First-principles data

Calculations on delafossite ScCuO2 (space group R-3m, #166) with NEVPT2 yield an energy of Cr³⁺'s ⁴T2 band of 2.09 eV and an energy of Cr³⁺'s ⁴T1(F) band of 3.10 eV.

With NEVPT2, we obtain for ScGeSbO6 (space group P-31c, #163) an energy of Cr³⁺'s ⁴T2 band of 1.48 eV and an energy of Cr³⁺'s ⁴T1(F) band of 2.36 eV.

Calculations on O3-ScNaO2 (space group R-3m, #166) with NEVPT2 yield an energy of Cr³⁺'s ⁴T2 band of 2.01 eV and an energy of Cr³⁺'s ⁴T1(F) band of 3.02 eV.

Calculations on GaCs2F5 (space group P4/mmm, #123) with NEVPT2 yield an energy of Cr³⁺'s ⁴T2 band of 1.88 eV and an energy of Cr³⁺'s ⁴T1(F) band of 2.96 eV.

Calculations on ReMoAlO8 (space group P3m1, #156) (ion: Cr3+, site: Al) with NEVPT2 yield an energy of Cr³⁺'s ⁴T2 band of 2.01 eV and an energy of Cr³⁺'s ⁴T1(F) band of 3.02 eV.

Calculations on Al2CaGeO6 (space group C2, #5) with NEVPT2 yield an energy of Cr³⁺'s ⁴T2 band of 1.95 eV and an energy of Cr³⁺'s ⁴T1(F) band of 2.96 eV.

Calculations on rhombohedral perovskite AlLaO3 with NEVPT2 yield an energy of Cr³⁺'s ⁴T2 band of 2.53 eV and an energy of Cr³⁺'s ⁴T1(F) band of 3.59 eV.

With NEVPT2, we obtain for ScLi5O4 (space group P2/m, #10) an energy of Cr³⁺'s ⁴T2 band of 1.97 eV and an energy of Cr³⁺'s ⁴T1(F) band of 3.02 eV.

Calculations on In2Ge3Te3O18 (space group R32, #155) with NEVPT2 yield an energy of Cr³⁺'s ⁴T2 band of 1.44 eV and an energy of Cr³⁺'s ⁴T1(F) band of 2.32 eV.

Calculations on Na3Al3P4O16 (space group P-1, #2) with NEVPT2 yield an energy of Cr³⁺'s ⁴T2 band of 1.57 eV and an energy of Cr³⁺'s ⁴T1(F) band of 2.52 eV.

With NEVPT2, we obtain for Re2V2Al2O15 (space group R-3, #148) an energy of Cr³⁺'s ⁴T2 band of 1.94 eV and an energy of Cr³⁺'s ⁴T1(F) band of 2.92 eV.